monoclinic niobium pentoxide (100)/cubic magnesium orthogermanate (111) heterostructure | r²SCAN+rVV10 with HSE06 band edges | hole barrier from Nb2O5 into Mg2GeO4 0.596 eV | electron barrier from Mg2GeO4 into Nb2O5 -0.546 eV
Fm-3m Au(110) on R-3m KSmS2(0001), fit 3 | r²SCAN+rVV10 | closest atomic contact across the interface 3.27 angstrom | interface dipole Δ 2.77 eV
cubic thorium mononitride (111)/trigonal lanthanum oxysulfide (0001) interface | r²SCAN+rVV10 with HSE06 band edges (remark: this method failed a lab check: a barrier's change between two metals on one substrate) | electron injection barrier 1.32 eV | hole injection barrier 2.77 eV
tetragonal Ba4As2O(110)/tetragonal tin dioxide (110) heterostructure | r²SCAN+rVV10 with HSE06 band edges | hole barrier from Ba4As2O into SnO2 3.42 eV | electron barrier from SnO2 into Ba4As2O 1.70 eV
tetragonal magnesium hydride (100) covered by tetragonal V8N(100) | r²SCAN+rVV10 | closest atomic contact across the interface 1.79 angstrom | interface dipole Δ 1.13 eV
tetragonal Sc5GeTe4 (space group I4/m), partner: MgO(001) | a learned potential, on a structure that it relaxed and DFT didn't | MLIP work of adhesion to MgO(001) (MLIP-relaxed structure, no DFT relaxation) 0.29 J m-2 | MLIP wetting ratio with MgO(001) (MLIP-relaxed structure, no DFT relaxation) 0.25 | excess energy per unit area of the interface with MgO(001) by a machine-learned force field (MLFF-relaxed, not DFT-relaxed) 1.46 J m-2
cadmium chloride/PtSSe vdW heterojunction | HSE06 with r²SCAN's spin-orbit shift | calculated Eg(PtSSe) 2.11 eV | calculated Eg(CdCl2) 5.39 eV
tetragonal barium titanate (110) covered by orthorhombic BaCu2Se2(100) | r²SCAN+rVV10 | interface separation energy 1.48 J m-2 | closest atomic contact across the interface 2.53 angstrom | interface dipole Δ 0.334 eV
Pm-3m TiRu(110) on R-3m RbDyO2(10-14) | r²SCAN+rVV10 | closest atomic contact across the interface 1.96 angstrom | interface dipole Δ 3.88 eV
cubic chromium nitride (100) covered by cubic scandium antimonide (100) | r²SCAN+rVV10 | closest atomic contact across the interface 2.27 angstrom | interface dipole Δ 0.467 eV
silver(001) bonded to aluminum fluoride (01−12) | r²SCAN+rVV10 with HSE06 band edges | electron injection barrier 1.97 eV
Pnma CaH2(001) on Pn-3m Cu2O(111) | r²SCAN+rVV10 | interface separation energy 1.78 J m-2 | closest atomic contact across the interface 1.56 angstrom | interface dipole Δ -1.41 eV
Fd-3m Fe3O4(100) on Fm-3m Pd(100) | r²SCAN+rVV10 | interface separation energy 2.22 J m-2 | closest atomic contact across the interface 2.42 angstrom | contact potential difference Φ(Fe3O4) − Φ(Pd) -1.27 eV
cubic thallium hexachloroplatinate (110) covered by cubic aluminum(110) | r²SCAN+rVV10 (remark: this method failed a lab check: work of separation) | interface separation energy 0.988 J m-2
cubic potassium chloride (100)/trigonal CaMg2Sb2(10-11) heterostructure | r²SCAN+rVV10 with HSE06 band edges | hole barrier from KCl into CaMg2Sb2 -4.83 eV | electron barrier from CaMg2Sb2 into KCl 0.587 eV
orthorhombic Cu3Sn(001) covered by cubic silver(100) | r²SCAN+rVV10 | interface separation energy 1.82 J m-2 | closest atomic contact across the interface 2.55 angstrom | contact potential difference Φ(Ag) − Φ(Cu3Sn) -0.305 eV